Computed values

DFT-r2SCAN predicts that GaCoLa₃S₇ in #173 has a mean Bader atomic volume of lanthanum of 20.7 Å3, a mean Bader atomic volume of cobalt of 10.9 Å3, a mean Bader atomic volume of gallium of 11.8 Å3 and a mean Bader atomic volume of sulfur of 27.0 Å3.
DFT-HSE06 gives TcLa₄Cl₅ in #12 a max. abs. magnetic moment per Tc atom (within atomic spheres) of 0.33 μB.
DFT-r2SCAN predicts that Pt₇Pd₅ in #12 has a nearest-neighbour bond length d(Pd–Pt) of 2.75 Å, a Pd–Pd nearest-neighbor distance of 2.76 Å and a Pt–Pt nearest-neighbor distance of 2.76 Å.
r²SCAN+rVV10 predicts that Sn₂GaMnS₅ in #36 has a N(EF) including spin-orbit coupling of 0.06 per eV per atom.
r²SCAN+rVV10 shifted to the HSE06 gap predicts that CH₇NO in #61 has a refractive index in the long-wavelength limit of 1.49, a clamped-ion dielectric permittivity ε(∞) of 2.22, a refractive index n (λ = 589 nm) of 1.50, a static electronic birefringence of 0.019, a Δn(589 nm) of 0.019 and an Abbe's number of 77.
DFT-r2SCAN predicts that Pd₂CaBa₂ in #71 has a volume per atom of 33 Å³ per atom.
DFT-r2SCAN gives PtAgCsF₆ in #149 a mean Bader atomic volume of cesium of 37.9 Å3, a mean Bader atomic volume of silver of 21.9 Å3, a mean Bader atomic volume of platinum of 12.4 Å3 and a mean Bader atomic volume of fluorine of 16.1 Å3.
r²SCAN+rVV10 predicts that GeO in Pmn21 has a K0 of 37 GPa.
r²SCAN shifted to the HSE06 gap predicts that AlLiAs₂O₇ in #5 has an index of refraction at 5° to the a-axis for a wavelength of 589 nm of 1.73, an index of refraction at 589 nm almost perpendicular to the ab-plane of 1.76 and a refractive index nb at 589 nm of 1.77.
r²SCAN+rVV10 gives La₆SbAs₃Te₂ in #12 a K0 of 66 GPa.
DFT-r2SCAN predicts that SnNi₄Lu in #216 has a PDOS(EF) of lutetium 5d orbitals per eV per atom of Lu of 0.27, a PDOS(EF) of lutetium 4f orbitals per eV per atom of Lu of 0.008, a PDOS(EF) of nickel 3d orbitals per eV per atom of Ni of 0.66, a PDOS(EF) of tin 5s orbitals per eV per atom of Sn of 0.036 and a PDOS(EF) of tin 5p orbitals per eV per atom of Sn of 0.52.
DFT-r2SCAN gives ZrNi4Ge2 in P42/mnm an average partial charge on zirconium by Bader partitioning of 1.66 e, an average partial charge on nickel by Bader partitioning of -0.21 e and an average partial charge on germanium by Bader partitioning of -0.42 e.
DFT-r2SCAN predicts that Pt₅LaCaGe₂ in #123 has an unscreened intraband plasma energy of 3.30 eV, a smallest eigenvalue of the unscreened plasma frequency tensor of 2.92 eV, a lowest volume plasmon energy Ep of 13.19 eV, a −ε′/ε″ (633 nm) of 0.26, a solar absorptance αs (opaque) of 39 % and a VLT (10 nm film) of 20 %.
DFT-r2SCAN predicts that InZn₂Sc in #123 has a volume-normalized absorption cross section of a small nanosphere in water (400–700 nm) of 16 μm²/μm³ and a volume-normalized absorption cross section of a small nanosphere in water (700–1350 nm) of 6.2 μm²/μm³.
r²SCAN shifted to the HSE06 gap gives Pu₃Li₄SbS₈ in #166 a computed absorption threshold measured from the band-gap energy of 0.47 eV, a threshold energy for direct absorption of 10 per micrometer of 2.77 eV, an absorption coefficient at 589 nm from direct transitions of 0.00 per μm and a limiting efficiency of a 0.5-micrometre-thick solar cell based on the direct absorption spectrum of 11.4 %.
DFT-r2SCAN predicts that TaZrScO₆ in #102 has a K0 of 214 GPa.
DFT-r2SCAN predicts that Co₂VTi in #123 has a CIE L* of 77, an a* value of -1, a yellowness (b*) of -3 and a colour coordinate C* (CIELAB) of 3.
r²SCAN+U predicts that Fe₅Co₃CaSr₇O₂₄ in #8 has a nearest-neighbour bond length d(Co–O) of 1.79 Å, a nearest-neighbour bond length d(Fe–O) of 1.84 Å, a nearest-neighbour bond length d(Ca–O) of 2.60 Å and a nearest-neighbour bond length d(Sr–O) of 2.67 Å.
DFT-r2SCAN predicts that SrRuP₂O₈ in #12 has a bulk/shear modulus ratio of 1.69, a longitudinal wave speed cL of 5.86 km/s, a transverse sound velocity of 3.37 km/s, a Debye sound velocity vD of 3.75 km/s, a Debye temperature TD of 476 K and a minimum lattice thermal conductivity κ_min of 1.3 W/(m K).
DFT-HSE06 gives C₁₃H₁₉BO₃ in #2 a computed band-gap energy of 5.0 eV.
DFT-r2SCAN predicts that Ti2Nb in Pmmn has a per-atom electron population of the occupied Ti(3d) states of 2.9, an occupied Ti 3d band center relative to the Fermi level of -1.33 eV, a per-atom electron population of the occupied Nb(4d) states of 4.5 and an occupied Nb 4d band center relative to the Fermi level of -1.68 eV.
DFT-r2SCAN gives In₂Au₂La in #129 a spectral width of the indefinite-permittivity range of 0.00 eV and a mean ε2 over 800–2500 nm (interband only, no Drude term) of 28.
r²SCAN+rVV10 predicts that Cu₂BaSb₂Se₆ in #2 has an elastic stiffness C44 of 13.0 GPa, an elastic stiffness C55 of 13.4 GPa, an elastic stiffness C66 of 5.0 GPa, an elastic stiffness C14 of 0.4 GPa, an elastic stiffness C15 of 2.8 GPa and an elastic stiffness C16 of 3.1 GPa.
r²SCAN+rVV10 gives PmCeRb₂Se₄ in #10 an average partial charge on rubidium by Bader partitioning of 0.79 e, an average partial charge on cerium by Bader partitioning of 1.82 e, an average partial charge on promethium by Bader partitioning of 1.89 e and an average partial charge on selenium by Bader partitioning of -1.32 e.